Calculated properties

Fr2PtCl6 in Fm-3m, Se substituting for Cl, 1 in 24 / HSE06 / computed occupied-unoccupied gap 1.563 eV / total magnetization of the cell 1 μB / largest on-site spin moment 0.551 μB
(11-20) NiAgAl3 surface in No. 160, 5.7 Å thin film / r2SCAN / avg. NN distance rNN 2.526 Å / slab thickness d between the centres of the outermost atoms 4.231 Å / shortest interatomic distance d_min 2.286 Å
GaB2As2Sb in Imm2 / mBEEF (remark: doubtful: it includes the strain energy of another functional's geometry) / ΔHf 0.08 eV per atom
Na2ZrCl6 in No. 148, nanosheet, 1-layer slab / r2SCAN+D3(BJ)-ATM / computed lowest direct band-gap energy E_dir 4.306 eV
BaAuPb6 in No. 123 / r2SCAN / atomic volume 33.6 Å3/atom
2H-WSe2 in P63/mmc, Hf substituting for W, 1 in 8 / r2SCAN (remark: doubtful: it includes the strain energy of another functional's geometry) / substitutional energy -1.08 eV
AgSn2Sb in R-3m, (11-20) surface, 6.3 Å film / PBEsol (remark: doubtful: the cell's symmetry or starting geometry may have kept it from a lower structure) / work function 4.18 eV
(010) Nb2CoSi2 surface in No. 12, 3.7 Å thin film / HSE12s / work function 4.45 eV
Mg2YPd3 in P4/mmm / PBEsol / near-Fermi-level density of states (DOS, window half-width ≈ 0.4 eV) 0.428 states/eV per atom
Co4Ni2Al9 in R3 / BEEF-vdW / near-Fermi-level density of states (DOS, window half-width ≈ 0.4 eV) 0.652 states/eV per atom / Co2Al3–Ni2Al3 mixing energy (P-3m1 endmembers as reference) -3.852 meV per atom
alpha-FeSO4 / PBEsol (remark: doubtful: it relaxed to a cell whose proportions differ from the given one's by over 8%) / near-Fermi-level density of states (DOS, window half-width ≈ 0.4 eV) 0.454 states/eV per atom / spin polarisation in the vicinity of the Fermi level -100 % / largest on-site spin moment 3.465 μB [lab value: ordered moment = 4.1 μB (orthorhombic, for Fe, 4.2 K)]
ZrMo4, (100) surface slab, slab thickness ca. 7 Å, Miller indices {210} in the underlying cubic lattice, Cr substitution at the outermost Mo positions / optPBE-vdW / computed electronic band gap 0.00 eV
CaIrSn in No. 157 / HSE06 / near-Fermi-level density of states (DOS, window half-width ≈ 0.4 eV) 0.363 states/eV per atom
Sr8AuAs5 in No. 82, point defect Ba_Sr (site 2 of 2), 1-in-16 replacement / r2SCAN / unit cell dimension a 9.552 Å / unit-cell edge length c 9.484 Å / doped-site bond distance d_avg, averaged over the 10 nearest neighbours 3.506 Å / ΔV/V (per-atom volumes) 1.158 %
AgInS2 in No. 12 / SevenNet-l3i5 (machine-learned potential) / compression modulus 51 GPa [lab value: AgInS2 (chalcopyrite, I-42d): bulk modulus = 54.1 GPa]
V5Al2 in No. 12 / PBEsol / Debye temperature derived from elastic moduli 486.6 K
Ca2TiPt3Si4 in No. 21, point defect Co_Pt (4-fold site), 1-in-9 replacement / BEEF-vdW (remark: doubtful: it includes the strain energy of another functional's geometry) / substitutional energy 1.65 eV
1T-PdSe2, nanosheet, 4-layer-thick film / r2SCAN+D3(BJ) / near-Fermi-level density of states (DOS, window half-width ≈ 0.2 eV) 0.377 states/eV per atom
cubic Laves phase TmIr2, point defect Zr_Tm, 1-in-8 replacement / PBEsol / unit cell dimension a 7.444 Å / doped-site bond distance d_avg, averaged over the 16 nearest neighbours 3.093 Å / ΔV/V (per-atom volumes) -0.582 %
InSb2Se in No. 2 / HSE06 / atomic volume 34.9 Å3/atom
Sc6SiSe5 in No. 12 / HSE06 (remark: doubtful: it includes the strain energy of another functional's geometry) / ΔHf -1.67 eV per atom
BaMn2PAs in No. 107, point defect Ge_As, 1-in-5 replacement / r2SCAN (remark: doubtful) / total magnetization of the cell 31.4 μB
Sc8P3S4 in No. 12, neutral point defect V_Sc (next to 3 P and 3 S), vs. pure elements, 30 atoms/cell / MACE-MPA-0 (machine-learned potential) / formation energy E_f 2.91 eV
Sr2NbO4 in No. 139 / MACE-MPA-0 (machine-learned potential) / compression modulus 118 GPa